Computed values

Within vdW-DF-cx, VMgI4 [P2/m] is found to have a net moment of 0.5 μB per atom. Within LAK, CrNb3C4 [Pm-3m] (+2% biaxial (001) strain at constant perpendicular cell length) is found to have a net moment of 0.3 μB per atom. Within r²SCAN+D3(BJ)-ATM, IrLa6O12 [R-3] (+2.4% [0001] uniaxial strain) is found to have a net moment of 0.2 μB per atom. Within HSE03, VNbTa2S8 [Pmm2] is found to have a net moment of 0.1 μB per atom.